DFT results

Formula, Space group, System, Theory, Result
Rb2WO4, C2/m, (001) surface, r2SCAN, E_vac − E_VBM 6.65 eV
V₅Cr₂Hg₂, I4/mmm, -, r2SCAN, volume 15.3 Å³ per atom